Relaxed structures from a DFT study of an In vacancy near the interface of Al2O3 on As-terminated In0.5Ga0.5As(001)

They can include metastable forms and reference structures, such as a clean host or a free molecule. Learned potentials proposed many of the starting structures, and made any amorphous part.

A periodic cell (Al58As56Ga24H4In23O81, charge -3), relaxed in r2SCAN:
246
Lattice="11.849 0 0 0 11.7451 0 -0.5169 -0.4714 31.2563" pbc="T T T"
As 4.135 4.726 0.238
As 1.159 1.335 0.306
As 7.936 2.111 0.255
As 8.064 7.862 0.317
H 5.225 5.777 0.418
As 0.848 6.719 0.55
As 3.479 9.415 0.64
As 10.866 4.911 0.703
As 9.607 9.786 0.69
Ga 2.595 11.588 1.416
In 5.765 8.812 1.625
In 5.69 3.016 1.723
Ga 9.04 6.065 1.834
Ga 8.625 0.135 1.875
Ga 2.605 5.646 2.004
In 11.707 8.692 1.966
As 10.288 1.649 2.92
As 4.097 1.349 3.022
As 1.199 3.944 3.07
As 7.435 4.476 3.095
As 4.181 7.222 3.208
As 1.436 10.275 3.281
As 7.279 10.25 3.252
As 10.143 7.348 3.57
Ga 8.793 2.838 4.49
In 5.666 0.021 4.644
In 11.566 0.043 4.554
Ga 2.781 2.867 4.557
Ga 2.803 8.721 4.644
In -0.038 5.613 4.657
In 5.761 5.77 4.673
Ga 8.67 8.831 4.788
As 1.444 1.365 6.099
As 7.366 1.439 6.075
As 4.168 4.263 6.129
As 10.05 4.303 6.13
As 1.451 7.229 6.127
As 4.143 10.215 6.144
As 7.309 7.282 6.179
As 10.086 10.292 6.172
In 11.69 2.834 7.542
In 11.676 8.718 7.549
Ga 2.758 -0.093 7.584
Ga 8.692 -0.021 7.574
In 5.768 2.833 7.595
Ga 2.811 5.763 7.552
Ga 8.706 5.794 7.573
In 5.724 8.757 7.626
As 1.428 4.314 9.047
As 4.155 1.361 9.084
As 10.083 1.395 9.062
As 7.342 4.334 9.084
As 4.138 7.225 9.063
As 10.063 7.266 9.068
As 1.419 10.167 9.081
As 7.356 10.232 9.077
In 11.664 -0.093 10.515
Ga 2.787 2.85 10.502
Ga 8.732 2.864 10.497
In 11.639 5.746 10.499
In 5.713 5.775 10.547
Ga 2.772 8.663 10.515
Ga 8.706 8.751 10.53
In 5.763 -0.084 10.566
As 1.396 1.417 11.979
As 7.379 1.441 12.011
As 10.088 4.255 12.033
As 1.373 7.197 11.991
As 7.319 7.261 11.997
As 4.189 10.095 11.973
As 10.09 10.204 12.037
As 4.134 4.281 12.053
Ga 2.798 -0.125 13.284
Ga 8.668 5.743 13.388
Ga 8.767 0.01 13.463
In 5.802 2.871 13.535
Ga 2.678 5.705 13.466
In -0.184 8.675 13.482
In -0.163 2.825 13.574
In 5.758 8.681 13.563
As 4.151 1.268 14.779
As 1.436 10.264 14.8
As 4.013 7.158 14.917
As 9.979 7.163 14.874
As 7.427 10.295 14.885
As 7.332 4.444 15.048
As 10.13 1.372 15.135
As 1.395 4.269 15.133
Ga 8.793 8.801 16.31
Ga 2.86 8.888 16.27
In 5.638 -0.182 16.358
Ga 2.794 2.543 16.395
Ga 8.7 2.948 16.46
In 5.518 5.75 16.54
In 11.534 5.799 16.478
In -0.091 -0.22 16.579
As 0.764 7.992 17.502
As 6.596 7.983 17.515
H 8.426 0.351 17.747
As 4.569 3.559 17.724
As 2.113 0.584 17.751
As 7.318 1.39 17.774
As 10.653 9.484 17.924
As 4.692 9.621 17.871
As 10.002 4.513 18.253
H 1.085 7.701 18.956
Al 3.016 3.932 19.422
O 1.414 4.652 19.747
O 9.61 -0.251 19.752
O 6.888 5.878 19.819
Al -0.158 3.738 19.867
Al 6.923 7.824 19.909
Al 1.576 1.035 20.049
O -0.002 1.948 19.96
Al 8.644 5.695 19.979
Al 7.451 1.738 20.211
O 6.954 9.59 20.208
O 4.515 0.322 20.332
O 8.782 7.468 20.408
Al 10.406 1.045 20.507
O 9.131 2.324 20.521
O 2.751 2.452 20.535
Al 8.34 10.654 20.525
O 3.823 5.139 20.559
Al 5.624 10.791 20.62
O 6.06 2.766 20.715
Al 4.462 1.929 20.792
O 7.126 0.147 20.94
Al 5.478 5.723 20.867
Al 2.134 5.811 21.044
O 5.453 7.491 21.076
O 1.162 -0.142 21.268
O 2.639 7.488 21.414
O 11.147 3.86 21.589
O 8.743 4.952 21.612
O 0.389 6.373 21.593
Al 9.868 8.223 21.662
O -0.286 8.877 21.843
O 9.152 9.85 21.876
Al 9.333 3.312 22.015
Al 4.147 8.282 22.025
O 4.728 9.998 22.006
O 10.519 0.733 22.282
O 6.239 5.11 22.392
Al 1.091 7.826 22.405
Al 0.681 10.384 22.372
O 4.361 2.65 22.497
Al 6.15 3.314 22.462
O 1.974 4.736 22.505
O 7.78 2.54 22.622
Al 0.174 4.986 22.639
Al 2.71 3.218 22.904
Al 7.928 5.895 22.934
O 9.337 7.14 22.995
O 1.941 9.36 23.051
Al 9.749 10.822 23.228
Al 11.399 1.818 23.382
O 1.227 2.406 23.398
Al 4.781 10.931 23.575
O 5.88 0.713 23.692
O 10.088 2.984 23.665
O 4.121 7.676 23.721
O 11.433 10.725 23.814
O 8.464 0.012 23.96
Al 7.451 1.464 23.996
O 3.529 0.46 24.112
O 1.233 7.241 24.089
O 7.127 7.095 24.168
O 6.108 3.107 24.295
O 11.444 5.136 24.325
O 6.132 9.97 24.349
O 8.305 4.837 24.394
Al 4.634 1.876 24.462
O 9.061 9.442 24.52
Al 8.841 7.714 24.625
Al 2.579 8.504 24.607
O 3.251 3.287 24.659
Al 5.445 7.179 24.775
Al 9.957 4.269 24.904
O 3.765 9.915 24.853
Al 7.705 10.454 24.936
O -0.108 1.374 25.083
Al 6.694 4.547 25.139
O 5.183 5.47 25.238
Al 1.459 2.38 25.318
Al -0.132 -0.346 25.431
Al 0.844 6.023 25.359
Al 3.011 -0.345 25.686
O 7.895 1.613 25.782
Al 3.676 4.617 25.829
O 2.514 5.861 25.916
O 9.574 6.95 25.967
Al 5.324 9.832 25.996
O 1.353 10.68 25.95
O 4.975 1.837 26.237
O 2.455 1.269 26.267
O 0.942 3.697 26.312
O 5.417 8.074 26.307
O 2.209 8.357 26.348
O 9.867 3.365 26.407
O 10.277 -0.105 26.462
Al 9.542 1.554 26.55
O 7.08 10.375 26.561
Al 6.556 2.235 26.795
O 6.825 4.005 26.767
O 0.292 6.613 26.926
O 4.392 11.068 26.873
Al 10.612 7.424 27.291
O 11.13 9.143 27.35
O 3.725 3.801 27.389
Al 1.144 9.477 27.395
Al 3.464 2.03 27.554
Al 2.137 6.839 27.598
Al 10.605 10.743 28.031
Al 1.048 3.742 28.091
Al 5.289 7.589 28.052
Al 9.694 3.567 28.234
O 3.937 6.494 28.222
Al 7.589 10.12 28.245
O 9.427 1.813 28.314
O 8.088 8.526 28.339
Al 6.821 4.704 28.406
O 6.63 6.452 28.434
O 0.445 11.082 28.382
O 6.926 1.996 28.456
O 1.841 2.154 28.564
O 1.92 5.193 28.623
Al 4.713 11.222 28.645
O 11.263 4.165 28.742
O 1.808 8.382 28.693
O 9.02 11.082 28.74
O 8.491 4.652 28.845
O 4.742 9.127 28.761
O 4.444 1.325 28.889
Al 3.692 4.838 28.945
O 10.043 6.788 28.877
O 6.486 11.222 29.033
O 2.957 10.987 29.127
Al 8.232 7.031 29.171
Al 8.035 0.813 29.275
O 5.452 4.041 29.269
Al 1.534 0.434 29.404
Al 3.097 9.233 29.584
Al 5.671 2.3 29.752
Al 10.861 5.53 29.89
H 9.538 9.494 30.516

A periodic cell (Al58As56Ga24H4In23O81, charge -2, net moment 1 μB), relaxed in r2SCAN:
246
Lattice="11.849 0 0 0 11.7451 0 -0.5169 -0.4714 31.2563" pbc="T T T"
As 4.101 4.691 0.217
As 1.149 1.26 0.313
As 7.914 2.084 0.259
As 8.184 7.711 0.284
H 5.193 5.739 0.4
As 0.656 6.553 0.545
As 3.498 9.34 0.622
As 9.597 9.727 0.67
As 10.922 4.666 0.815
Ga 2.598 11.518 1.412
In 5.797 8.695 1.585
In 5.697 2.935 1.725
Ga 8.598 0.066 1.877
Ga 2.557 5.644 1.949
Ga 9.096 5.917 1.904
In 11.669 8.654 1.949
As 10.243 1.594 2.916
As 4.058 1.298 2.998
As 1.115 3.977 3.031
As 7.395 4.42 3.12
As 4.151 7.169 3.181
As 7.243 10.184 3.228
As 1.42 10.209 3.26
As 10.134 7.315 3.584
In 11.53 -0.028 4.537
Ga 2.688 2.779 4.523
Ga 8.749 2.774 4.503
In 5.633 -0.03 4.628
Ga 2.782 8.67 4.639
In -0.073 5.602 4.707
In 5.706 5.714 4.68
Ga 8.632 8.787 4.786
As 1.389 1.303 6.088
As 7.327 1.383 6.071
As 4.09 4.201 6.094
As 10.014 4.251 6.126
As 1.438 7.198 6.144
As 4.117 10.168 6.131
As 7.27 7.233 6.165
As 10.05 10.243 6.167
In 11.657 2.793 7.548
Ga 8.664 -0.065 7.578
In 5.718 2.792 7.575
Ga 2.785 5.715 7.561
Ga 8.671 5.751 7.571
In 5.701 8.717 7.626
In 11.646 8.683 7.56
Ga 2.735 11.608 7.579
As 1.397 4.275 9.047
As 4.124 1.32 9.077
As 10.053 1.355 9.06
As 7.3 4.293 9.066
As 4.115 7.186 9.06
As 10.032 7.224 9.062
As 1.392 10.135 9.078
As 7.329 10.193 9.076
In 11.642 -0.122 10.52
Ga 2.763 2.816 10.503
Ga 8.7 2.833 10.49
In 5.692 5.743 10.549
In 11.615 5.717 10.505
Ga 2.75 8.63 10.516
Ga 8.683 8.717 10.532
In 5.739 -0.116 10.569
As 1.375 1.389 11.981
As 7.355 1.414 12.009
As 10.061 4.224 12.027
As 4.112 4.251 12.049
As 1.351 7.172 11.994
As 7.296 7.232 11.997
As 4.165 10.065 11.974
As 10.069 10.174 12.035
Ga 2.781 -0.147 13.291
Ga 8.65 5.719 13.388
Ga 8.75 -0.013 13.462
In 5.783 2.849 13.538
Ga 2.663 5.68 13.469
In -0.198 8.66 13.49
In -0.181 2.803 13.576
In 5.738 8.654 13.568
As 4.133 1.251 14.787
As 1.422 10.252 14.813
As 3.999 7.128 14.926
As 9.961 7.144 14.87
As 7.407 10.276 14.883
As 10.12 1.348 15.136
As 1.379 4.25 15.135
As 7.315 4.424 15.051
Ga 8.778 8.785 16.306
Ga 2.848 8.867 16.274
In 5.622 -0.201 16.363
Ga 2.781 2.529 16.406
Ga 8.691 2.928 16.455
In 11.52 5.788 16.476
In -0.096 -0.228 16.602
In 5.514 5.732 16.559
As 0.747 7.98 17.504
As 6.583 7.976 17.519
H 8.421 0.331 17.744
As 4.56 3.532 17.748
As 2.11 0.588 17.784
As 7.315 1.371 17.775
As 10.634 9.47 17.924
As 4.672 9.608 17.876
As 9.993 4.515 18.258
H 1.063 7.682 18.958
Al 3.019 3.955 19.442
O 9.623 -0.227 19.756
O 1.419 4.675 19.761
O 6.895 5.899 19.831
Al -0.159 3.765 19.872
Al 6.932 7.848 19.91
O 0.006 1.978 19.979
Al 8.65 5.712 19.986
Al 1.582 1.069 20.081
Al 7.474 1.752 20.203
O 6.961 9.62 20.197
O 4.536 0.359 20.336
O 8.788 7.489 20.41
Al 10.416 1.066 20.518
O 9.142 2.344 20.539
Al 8.352 10.676 20.525
O 2.759 2.497 20.622
O 3.834 5.169 20.564
Al 5.644 10.826 20.631
O 6.104 2.796 20.726
Al 4.5 1.971 20.785
Al 5.489 5.75 20.881
O 7.145 0.172 20.959
Al 2.146 5.848 21.046
O 5.468 7.519 21.088
O 1.156 -0.105 21.29
O 2.652 7.527 21.408
O 11.155 3.885 21.6
O 8.749 4.966 21.62
O 0.402 6.402 21.604
Al 9.866 8.25 21.667
O -0.285 8.906 21.849
O 9.152 9.878 21.887
Al 9.35 3.333 22.036
Al 4.161 8.322 22.02
O 4.76 10.036 22.025
O 10.518 0.752 22.295
O 6.248 5.135 22.41
Al 1.103 7.866 22.391
Al 0.675 10.416 22.384
O 4.411 2.674 22.51
Al 6.188 3.334 22.479
O 2.001 4.779 22.512
Al 0.197 5.003 22.641
O 7.81 2.561 22.664
Al 2.729 3.229 22.816
Al 7.934 5.905 22.939
O 9.315 7.164 22.994
O 1.96 9.406 23.035
Al 9.755 10.85 23.236
O 1.249 2.44 23.338
Al 11.426 1.848 23.367
Al 4.819 10.976 23.593
O 5.909 0.754 23.744
O 10.119 3.013 23.693
O 4.124 7.708 23.718
O 11.432 10.733 23.832
O 8.493 0.03 24.022
Al 7.487 1.487 24.035
O 3.558 0.507 24.122
O 1.252 7.308 24.086
O 7.113 7.082 24.209
O 6.128 3.151 24.322
O -0.388 5.178 24.327
O 8.323 4.859 24.405
O 6.165 10.018 24.381
Al 4.652 1.934 24.465
O 9.084 9.445 24.526
O 3.241 3.307 24.642
Al 8.834 7.723 24.629
Al 2.602 8.569 24.579
Al 5.419 7.172 24.783
Al 9.976 4.304 24.929
O 3.796 9.957 24.852
O -0.02 1.384 25.034
Al 7.745 10.452 24.98
Al 6.704 4.599 25.151
Al 1.524 2.384 25.255
O 5.15 5.471 25.282
Al 0.833 6.101 25.325
Al -0.113 -0.306 25.431
Al 3.049 -0.308 25.685
O 7.905 1.654 25.827
Al 3.63 4.615 25.844
O 2.487 5.886 25.935
O 1.385 10.722 25.937
O 9.591 6.958 25.957
Al 5.355 9.83 26.007
O 2.488 1.292 26.278
O 4.959 1.969 26.274
O 0.967 3.67 26.279
O 5.365 8.068 26.311
O 2.265 8.422 26.333
O 10.331 0.02 26.504
O 9.873 3.445 26.467
Al 9.534 1.645 26.63
O 7.147 10.227 26.609
Al 6.566 2.302 26.814
O 6.856 4.067 26.792
O 0.306 6.717 26.891
O 4.462 11.11 26.867
Al 10.594 7.542 27.264
O 11.164 9.24 27.275
Al 1.167 9.549 27.375
O 3.539 3.849 27.467
Al 2.153 6.955 27.499
Al 3.489 2.027 27.575
Al 1.096 3.64 28.025
Al 5.238 7.58 28.049
Al 10.654 10.811 28.034
O 3.862 6.491 28.239
Al 9.711 3.677 28.328
Al 7.722 9.991 28.282
O 9.394 1.911 28.388
Al 6.794 4.814 28.401
O 6.631 6.552 28.427
O 8.454 8.436 28.359
O 0.5 11.101 28.388
O 6.913 1.991 28.465
O 1.873 2.117 28.596
Al 4.772 11.205 28.646
O 1.677 5.3 28.699
O 1.794 8.41 28.67
O 9.067 11.098 28.742
O 11.351 4.087 28.758
O 8.498 4.867 28.84
O 10.366 6.728 28.845
O 4.738 9.123 28.755
O 4.474 1.317 28.904
Al 3.647 4.867 29.01
O 6.563 11.135 29.019
Al 8.474 6.853 29.147
O 3.002 10.989 29.129
O 5.442 4.077 29.235
Al 8.005 0.777 29.271
Al 1.578 0.422 29.433
Al -0.066 5.722 29.414
Al 3.098 9.242 29.583
Al 5.675 2.331 29.757
H 9.578 9.435 30.514

A periodic cell (Al58As56Ga24H4In23O81, net moment 1 μB), relaxed in r2SCAN:
246
Lattice="11.849 0 0 0 11.7451 0 -0.5169 -0.4714 31.2563" pbc="T T T"
As 7.977 2.334 0.156
As 4.198 4.612 0.167
As 0.937 0.938 0.343
As 8.169 7.539 0.258
H 5.332 5.595 0.418
As 10.793 4.576 0.518
As 0.669 6.397 0.499
As 9.57 9.562 0.633
As 3.51 9.361 0.658
In 5.869 8.677 1.547
In 5.795 2.671 1.614
Ga 2.611 11.432 1.666
Ga 2.682 5.668 1.794
As 11.766 2.675 1.868
Ga 9.07 5.763 1.894
In 11.639 8.498 1.883
Ga 9.103 0.008 2.106
As 4.104 1.213 3.039
As 7.359 4.283 3.108
As 4.183 7.152 3.134
As 1.445 4.056 3.198
As 7.38 10.085 3.193
As 1.298 10.083 3.298
As 10.104 7.187 3.546
In 11.293 -0.02 4.328
Ga 2.768 8.591 4.639
In 5.685 11.504 4.568
Ga 2.792 2.601 4.669
In 11.713 5.562 4.735
In 5.679 5.658 4.675
Ga 8.593 8.654 4.812
Ga 8.395 3.05 4.936
As 1.29 1.152 6
As 7.269 1.243 6.106
As 4.112 4.133 6.122
As 1.441 7.109 6.136
As 4.105 10.083 6.115
As 10.036 10.159 6.127
As 7.245 7.128 6.193
As 10.058 4.214 6.254
In 11.645 8.63 7.548
In 11.697 2.648 7.601
In 5.694 2.716 7.65
Ga 2.771 5.637 7.591
In 5.68 8.638 7.644
Ga 2.696 11.525 7.551
Ga 8.691 11.563 7.613
Ga 8.641 5.73 7.67
As 4.077 1.229 9.074
As 10.041 1.266 9.078
As 1.384 4.204 9.055
As 7.292 4.22 9.097
As 4.099 7.112 9.067
As 10.039 7.194 9.084
As 1.386 10.064 9.07
As 7.303 10.124 9.079
Ga 2.752 2.751 10.524
Ga 8.695 2.76 10.52
In 11.604 5.656 10.528
Ga 2.74 8.565 10.531
In 11.642 11.543 10.543
In 5.675 5.683 10.58
Ga 8.668 8.67 10.56
In 5.719 11.564 10.586
As 1.362 1.33 11.985
As 7.335 1.355 12.012
As 10.051 4.162 12.033
As 1.34 7.117 11.998
As 7.281 7.18 12.001
As 4.15 10.001 11.981
As 10.053 10.119 12.045
As 4.098 4.184 12.053
Ga 2.774 -0.199 13.301
Ga 8.639 5.668 13.395
Ga 8.738 -0.058 13.476
Ga 2.653 5.624 13.478
In -0.208 8.61 13.503
In -0.188 2.748 13.593
In 5.776 2.799 13.557
In 5.729 8.602 13.591
As 4.12 1.207 14.79
As 1.403 10.213 14.811
As 3.987 7.071 14.926
As 9.946 7.1 14.863
As 7.392 10.238 14.884
As 10.105 1.304 15.141
As 1.368 4.206 15.135
As 7.301 4.383 15.051
Ga 8.762 8.745 16.303
Ga 2.835 8.826 16.258
In 5.611 -0.234 16.374
Ga 2.767 2.485 16.414
Ga 8.682 2.897 16.464
In 11.51 5.755 16.471
In 5.51 5.695 16.578
In -0.106 11.481 16.619
As 0.737 7.943 17.493
As 6.566 7.956 17.509
H 8.413 0.299 17.747
As 2.104 0.552 17.793
As 7.307 1.339 17.778
As 4.544 3.493 17.757
As 10.62 9.429 17.916
As 4.637 9.571 17.854
As 9.974 4.503 18.242
H 1.056 7.645 18.945
Al 3.008 3.987 19.438
O 9.633 -0.224 19.741
O 1.408 4.703 19.747
O 6.88 5.928 19.825
Al -0.163 3.779 19.858
Al 6.922 7.879 19.905
O 0.01 1.992 19.971
Al 8.635 5.737 19.962
Al 1.582 1.084 20.084
Al 7.482 1.768 20.203
O 6.95 9.656 20.175
O 4.559 0.389 20.309
O 8.78 7.513 20.398
Al 10.421 1.072 20.505
O 9.153 2.355 20.524
O 3.827 5.205 20.547
Al 8.357 10.693 20.517
O 2.752 2.526 20.633
Al 4.511 2.008 20.74
O 6.118 2.829 20.702
Al 5.662 10.87 20.662
Al 5.479 5.788 20.879
O 7.165 0.196 20.983
Al 2.136 5.886 21.035
O 5.464 7.557 21.093
O 1.167 -0.082 21.301
O 2.647 7.56 21.417
O 11.153 3.914 21.58
O 8.75 4.99 21.592
O 0.395 6.436 21.601
Al 9.867 8.269 21.653
O -0.288 8.934 21.855
O 9.143 9.889 21.882
Al 9.354 3.36 22.01
Al 4.155 8.361 22.02
O 4.758 10.078 22.036
O 10.525 0.75 22.282
O 6.251 5.168 22.403
Al 1.097 7.892 22.404
Al 0.671 10.442 22.387
O 4.421 2.697 22.483
Al 6.191 3.365 22.455
O 1.996 4.802 22.49
O 7.811 2.588 22.639
Al 0.195 5.029 22.625
Al 2.723 3.24 22.745
Al 7.944 5.935 22.909
O 9.306 7.195 22.988
O 1.953 9.436 23.051
Al 9.753 10.855 23.233
Al 11.431 1.86 23.341
O 1.251 2.458 23.306
Al 4.808 11.018 23.602
O 5.905 0.79 23.737
O 10.123 3.022 23.663
O 4.12 7.764 23.726
O 11.431 10.753 23.845
O 8.491 0.04 24.011
Al 7.5 1.5 23.995
O 3.549 0.556 24.131
O 1.249 7.33 24.101
O 7.108 7.087 24.231
O 6.123 3.201 24.301
O -0.393 5.205 24.313
Al 4.651 1.988 24.427
O 8.341 4.889 24.366
O 6.15 10.059 24.4
O 9.072 9.465 24.535
O 3.235 3.343 24.605
Al 8.83 7.742 24.628
Al 2.601 8.602 24.58
Al 5.413 7.227 24.792
Al 9.978 4.312 24.89
O 3.778 10.012 24.875
O -0.012 1.426 25.022
Al 7.738 10.479 24.988
Al 6.701 4.678 25.085
Al 1.539 2.431 25.212
O 5.133 5.521 25.268
Al 0.835 6.103 25.332
Al -0.117 -0.259 25.424
Al 3.037 -0.249 25.695
O 7.928 1.698 25.778
Al 3.621 4.654 25.802
O 2.503 5.945 25.939
O 9.591 7.013 25.975
Al 5.336 9.895 26.023
O 1.37 10.797 25.998
O 4.956 2.027 26.248
O 0.993 3.741 26.228
O 2.477 1.356 26.292
O 5.347 8.133 26.319
O 2.25 8.478 26.337
O 9.889 3.476 26.438
O 10.342 0.062 26.511
Al 9.541 1.688 26.606
O 7.135 10.289 26.627
Al 6.583 2.372 26.723
O 6.877 4.134 26.723
O 0.32 6.743 26.914
O 4.431 11.165 26.904
Al 10.614 7.592 27.256
O 11.177 9.293 27.3
O 3.501 3.893 27.443
Al 1.164 9.589 27.379
Al 3.534 2.078 27.541
Al 2.18 7.015 27.484
Al 1.146 3.705 27.97
Al 10.645 10.864 28.039
Al 5.243 7.653 28.051
O 3.872 6.562 28.246
Al 9.731 3.724 28.288
Al 6.815 4.894 28.313
Al 7.714 10.05 28.3
O 6.921 2.025 28.367
O 9.41 1.959 28.372
O 6.645 6.626 28.383
O 8.443 8.5 28.403
O 0.476 11.166 28.482
O 1.872 2.175 28.626
O -0.464 4.142 28.678
O 1.714 5.35 28.691
O 1.809 8.48 28.685
Al 4.779 11.293 28.673
O 8.519 4.936 28.759
O 10.383 6.792 28.847
O 4.731 9.189 28.786
O 9.066 11.15 28.759
O 4.492 1.406 28.91
Al 3.675 4.923 28.97
O 6.562 11.202 29.049
O 5.453 4.17 29.14
Al 8.481 6.882 29.1
Al 8 0.842 29.233
O 3.006 11.092 29.234
Al -0.036 5.771 29.322
Al 1.584 0.531 29.393
Al 3.101 9.313 29.605
Al 5.743 2.452 29.675
H 9.646 9.193 30.502

A periodic cell (Al58As56Ga24H4In23O81, charge +1), relaxed in r2SCAN:
246
Lattice="11.849 0 0 0 11.7451 0 -0.5169 -0.4714 31.2563" pbc="T T T"
As 7.98 2.092 0.238
As 4.097 4.695 0.169
As 8.122 7.77 0.23
As 0.936 0.794 0.375
H 5.175 5.744 0.394
As 0.415 6.302 0.567
As 3.461 9.39 0.648
As 9.663 9.692 0.616
As 11.711 2.737 1.487
In 5.718 2.952 1.612
In 5.752 8.752 1.633
Ga 8.586 0.018 1.673
Ga 2.48 5.709 1.746
In 0.004 8.579 1.715
Ga 2.709 11.48 1.69
Ga 8.737 6.243 2.071
As 4.168 1.31 3.015
As 10.24 1.385 3.054
As 7.399 4.408 3.08
As 4.13 7.108 3.13
As 1.326 3.972 3.156
As 7.325 10.196 3.198
As 1.42 10.089 3.301
As 10.249 7.384 3.505
Ga 8.784 2.852 4.545
Ga 2.802 2.657 4.628
In 5.697 11.644 4.646
In 11.707 5.575 4.71
In 5.693 5.711 4.687
Ga 2.83 8.591 4.659
In 11.653 11.57 4.687
Ga 8.677 8.749 4.794
As 7.383 1.368 6.022
As 1.44 1.263 6.143
As 4.132 4.162 6.101
As 1.458 7.119 6.108
As 7.284 7.215 6.142
As 4.146 10.123 6.117
As 10.042 4.225 6.164
As 10.058 10.184 6.209
Ga 8.687 -0.081 7.604
In 5.772 2.756 7.593
In 11.693 2.759 7.608
Ga 2.799 5.67 7.582
Ga 8.666 5.747 7.602
In 11.689 8.612 7.588
In 5.727 8.691 7.65
Ga 2.792 11.551 7.626
As 4.133 7.151 9.044
As 4.172 1.284 9.074
As 10.074 1.322 9.068
As 1.423 4.254 9.062
As 7.32 4.272 9.069
As 10.051 7.189 9.067
As 1.421 10.091 9.075
As 7.345 10.18 9.071
Ga 2.797 2.782 10.517
Ga 8.72 2.81 10.51
In 11.63 5.689 10.542
Ga 2.776 8.593 10.533
Ga 8.702 8.7 10.545
In 11.669 11.581 10.539
In 5.765 -0.146 10.608
In 5.703 5.719 10.569
As 1.397 1.363 11.969
As 7.373 1.399 12.012
As 4.13 4.22 12.046
As 10.074 4.194 12.033
As 1.369 7.154 11.995
As 7.31 7.216 11.987
As 4.184 10.03 11.976
As 10.084 10.148 12.032
Ga 2.798 -0.173 13.293
Ga 8.66 5.701 13.393
Ga 8.767 -0.03 13.473
Ga 2.677 5.653 13.475
In -0.183 8.641 13.507
In -0.162 2.771 13.587
In 5.8 2.829 13.559
In 5.757 8.627 13.59
As 4.139 1.234 14.781
As 1.429 10.244 14.808
As 4.011 7.1 14.92
As 9.969 7.128 14.861
As 7.416 10.264 14.878
As 7.321 4.415 15.048
As 10.129 1.329 15.136
As 1.387 4.234 15.126
Ga 2.853 8.848 16.259
Ga 8.783 8.771 16.305
In 5.627 -0.213 16.364
Ga 2.783 2.512 16.405
Ga 8.699 2.922 16.46
In 11.525 5.774 16.474
In -0.086 -0.242 16.615
In 5.519 5.714 16.578
As 0.757 7.964 17.488
As 6.586 7.969 17.506
H 8.421 0.322 17.742
As 2.121 0.578 17.788
As 7.314 1.361 17.764
As 4.554 3.511 17.753
As 10.641 9.452 17.916
As 4.663 9.592 17.853
As 9.982 4.51 18.239
H 1.082 7.67 18.939
Al 3.006 3.966 19.44
O 9.614 -0.238 19.743
O 1.405 4.679 19.752
O 6.876 5.909 19.825
Al -0.169 3.761 19.857
Al 6.918 7.859 19.905
O -0.005 1.974 19.966
Al 8.632 5.722 19.967
Al 1.572 1.072 20.082
Al 7.458 1.758 20.192
O 6.938 9.633 20.184
O 4.523 0.369 20.324
O 8.773 7.497 20.402
Al 10.401 1.061 20.499
O 9.129 2.343 20.524
Al 8.335 10.68 20.517
O 3.821 5.178 20.559
Al 5.633 10.842 20.637
O 2.741 2.513 20.657
O 6.093 2.81 20.718
Al 4.494 1.98 20.773
Al 5.474 5.763 20.877
O 7.134 0.182 20.962
Al 2.132 5.858 21.039
O 5.457 7.532 21.09
O 1.147 -0.095 21.295
O 2.639 7.536 21.414
O 11.143 3.883 21.585
O 8.74 4.974 21.6
O 0.387 6.412 21.597
Al 9.85 8.258 21.658
O -0.302 8.915 21.849
O 9.127 9.88 21.885
Al 9.334 3.339 22.011
Al 4.149 8.335 22.015
O 4.739 10.053 22.026
O 10.499 0.747 22.283
O 6.239 5.149 22.411
Al 1.086 7.874 22.388
Al 0.658 10.422 22.374
O 4.408 2.672 22.514
Al 6.176 3.349 22.47
O 1.983 4.776 22.5
Al 0.183 5.008 22.62
O 7.793 2.573 22.654
Al 2.704 3.21 22.752
Al 7.926 5.918 22.915
O 9.294 7.177 22.993
O 1.938 9.419 23.042
Al 9.741 10.864 23.217
Al 11.408 1.852 23.343
O 1.235 2.431 23.332
Al 4.791 10.993 23.589
O 10.102 3.014 23.671
O 4.109 7.737 23.725
O 5.89 0.763 23.755
O 11.417 10.744 23.829
O 8.476 0.031 24.017
Al 7.478 1.488 24.01
O 3.532 0.531 24.135
O 1.243 7.314 24.087
O 7.094 7.075 24.232
O 6.112 3.174 24.326
O -0.396 5.184 24.314
Al 4.634 1.959 24.439
O 8.32 4.875 24.382
O 6.131 10.022 24.384
O 9.061 9.449 24.541
O 3.212 3.314 24.631
Al 8.812 7.727 24.627
Al 2.588 8.58 24.565
Al 5.401 7.204 24.79
Al 9.963 4.312 24.885
O 3.762 9.986 24.866
O -0.062 1.418 25.037
Al 7.717 10.457 24.968
Al 6.689 4.65 25.111
Al 1.508 2.41 25.235
O 5.125 5.499 25.283
Al 0.829 6.096 25.311
Al -0.136 -0.279 25.409
Al 3.015 -0.28 25.688
O 7.911 1.679 25.802
Al 3.616 4.627 25.811
O 2.481 5.902 25.944
O 9.559 6.981 25.979
Al 5.316 9.865 26.003
O 1.345 10.767 25.988
O 2.447 1.319 26.303
O 4.942 1.981 26.269
O 0.951 3.685 26.286
O 5.337 8.105 26.328
O 2.237 8.447 26.327
O 9.873 3.473 26.436
O 10.319 0.027 26.499
Al 9.548 1.667 26.577
O 7.108 10.278 26.608
Al 6.565 2.343 26.751
O 6.852 4.106 26.76
O 0.31 6.717 26.892
O 4.404 11.121 26.901
Al 10.615 7.544 27.237
O 11.153 9.251 27.291
Al 1.142 9.553 27.36
Al 3.5 2.051 27.54
O 3.524 3.865 27.454
Al 2.15 6.983 27.475
Al 1.063 3.665 28.023
Al 10.619 10.822 28.011
Al 5.222 7.62 28.055
Al 9.696 3.714 28.254
O 3.843 6.532 28.255
Al 7.674 10.038 28.274
O 9.382 1.941 28.35
O 6.898 2.035 28.423
Al 6.777 4.835 28.364
O 6.614 6.572 28.426
O 8.37 8.483 28.422
O 0.439 11.134 28.47
O 1.836 2.145 28.654
O 1.671 5.3 28.712
O 1.783 8.449 28.674
O 9.042 11.124 28.737
Al 4.743 11.238 28.661
O 11.317 4.105 28.78
O 8.482 4.884 28.829
O 10.341 6.757 28.827
O 4.709 9.16 28.799
O 4.444 1.353 28.912
Al 3.618 4.895 28.967
O 6.536 11.196 29.029
Al 8.457 6.855 29.069
Al 8.005 0.825 29.193
O 5.435 4.106 29.228
O 2.966 11.056 29.223
Al 1.542 0.486 29.386
Al -0.076 5.752 29.418
Al 3.067 9.283 29.591
Al 5.669 2.365 29.691
H 9.491 9.409 30.42
